Simulation summary

| Formula | Space group | Case | Method | Remark | Electronic density of states near the Fermi level (within about 0.2 eV) [states/eV per atom] |
|---|---|---|---|---|---|
| TiTa₂Mo (010) surface | Immm | 4.6 Å thick | r²SCAN | - | 1.460 |
| Ba₂AgSi (11-20) surface | R3m | 4.6 Å thick | r2SCAN+SOC | doubtful | 0.667 |